DFT results

Compound; Symmetry; Case; Method; Remark; Result
marcasite-type RuAs2; -; (100) biaxial strain, ε = -1.5%; PET-OMat-S (machine-learned potential); -; "E(ε) − E(0) 5.029 meV/atom; average in-plane stress (tensile positive) -3.095 GPa"
2H-LiNbS2; P63/mmc; -1.5% uniaxial strain along [0001]; DFT-PBEsol; -; "E(ε) − E(0) 1.560 meV/atom; uniaxial stress σ (positive in tension) -1.926 GPa"
SiSn; P-6m2; (0001) biaxial strain, ε = -1.6%; GFN1-xTB (tight binding); -; "E(ε) − E(0) 4.414 meV/atom; average in-plane stress (tensile positive) -1.661 GPa"
ZrO2; P42/nmc; +1% biaxial strain in the (001) plane; PET-OMat-S (machine-learned potential); -; "E(ε) − E(0) 3.743 meV/atom; average in-plane stress (tensile positive) 5.096 GPa"
MgO; Fm-3m; +1% biaxial strain in the (110) plane; vdW-DF; -; "E(ε) − E(0) 2.183 meV/atom; average in-plane stress (tensile positive) 3.410 GPa"
zinc-blende CdTe; F-43m; (001) biaxial strain, ε∥ = +1%, ε⊥ = 0; bond-order (force field); -; "E(ε) − E(0) 1.698 meV/atom; average in-plane stress (tensile positive) 0.782 GPa"
GaBP2; P-4m2; -1% biaxial strain in the (001) plane; optB88-vdW; -; "E(ε) − E(0) 2.208 meV/atom; average in-plane stress (tensile positive) -2.216 GPa"
hcp Zn; P63/mmc; +4.5% biaxial strain in the (11-20) plane; DFT-PBEsol; doubtful; E(ε) − E(0) 30.47 meV/atom
RbYS2; R-3m; (0001) biaxial strain, ε∥ = +1.6%, ε⊥ = 0; DFT-PBEsol; -; "E(ε) − E(0) 4.638 meV/atom; average in-plane stress (tensile positive) 1.730 GPa"
2H-SiGe; -; (0001) biaxial strain, ε = +1.2%; GFN1-xTB (tight binding); -; "E(ε) − E(0) 3.308 meV/atom; average in-plane stress (tensile positive) 1.864 GPa"
KLaS2; R-3m; (0001) biaxial strain, ε∥ = +4.5%, ε⊥ = 0; PBEsol+D3(BJ); -; "E(ε) − E(0) 36.12 meV/atom; average in-plane stress (tensile positive) 4.596 GPa"
wurtzite SiC; -; under uniaxial strain of +2.4% in the [0001] direction; PET-MAD-S 1.6 (machine-learned potential); -; "E(ε) − E(0) 8.858 meV/atom; uniaxial stress σ (positive in tension) 11.36 GPa"